Calculated properties

Q: What does DFT-r2SCAN give for MnRu3Ga2 (space group Cmmm, no. 65)?
A: The spontaneous magnetization is 0.37 T and the degree of spin polarisation at the Fermi energy is 33 %.